Simulation summary

La3PSe2 [C2/m], neutral P interstitial, 36-atom cell
functional: BEEF-vdW
electronic DOS in a window of about ±0.4 eV centered on the Fermi energy: 0.514 states/eV per atom

LaAu10Ag2 [P-1], La_i⁰ defect, supercell of 26 atoms
functional: r2SCAN meta-GGA
electronic DOS in a window of about ±0.4 eV centered on the Fermi energy: 0.331 states/eV per atom

VNi6Si [P4/mmm]
functional: r2SCAN+rVV10
electronic DOS in a window of about ±0.4 eV centered on the Fermi energy: 0.794 states/eV per atom

TaZn2 [P63/mmc]
functional: r2SCAN meta-GGA
remark: doubtful: the average over energy may be far from the value at the Fermi level itself, and can even change the other way
electronic DOS in a window of about ±0.4 eV centered on the Fermi energy: 0.531 states/eV per atom

WC-type NbN [P-6m2]
functional: HSE06 hybrid DFT
electronic DOS in a window of about ±0.4 eV centered on the Fermi energy: 0.051 states/eV per atom

Nb2W2S7Te [P1], V_Nb⁰ defect (4-fold site), supercell of 24 atoms
functional: r2SCAN+D3(BJ)
electronic DOS in a window of about ±0.4 eV centered on the Fermi energy: 0.352 states/eV per atom

iron germanium telluride [P6_3/mmc], Te_i⁰ defect, supercell of 36 atoms
functional: rVV10
electronic DOS in a window of about ±0.4 eV centered on the Fermi energy: 0.829 states/eV per atom
spin polarization ratio near the Fermi energy: -26.16 %
total spin moment per cell: 36.78 Bohr magnetons
maximum local spin moment: 2.522 Bohr magnetons

MgZr2N [R3m], neutral N vacancy, 28-atom cell
functional: r2SCAN meta-GGA
electronic DOS in a window of about ±0.4 eV centered on the Fermi energy: 0.630 states/eV per atom